Simulation summary

[r2SCAN] Hf2Ti2Al3 in P6/mmm, +3% uniaxial strain along [1-100]: volume per atom = 17.9 Å3/atom
[PET-MAD-S 1.6 (machine-learned potential)] Nb10Pb7 in P-31m, -1.6% biaxial strain in the (0001) plane: volume per atom = 20.9 Å3/atom